Simulation summary

formula	system	theory	remark	energy of substitution [eV]
CrB-type NiB	F(B), substitution level 1/12	r2SCAN-L	doubtful: it includes the strain energy of another functional's geometry	0.28